Computed values

With HSE, we obtain for the complex formed by Ga on the Al site and Li on the Al site in aluminium nitride (charge +1, spin 3/2, about Cs symmetry, nucleus: Al with 4 N at 1.87 to 1.90 Å, 1.9 Å from the atom with the most spin, mean of 2 alike) (remark: the isotropic part lacks core polarization) an isotropic ²⁷Al hyperfine coupling a of -9.07 MHz and an axial ²⁷Al hyperfine coupling b (A∥ = a + 2b) of 0.40 MHz.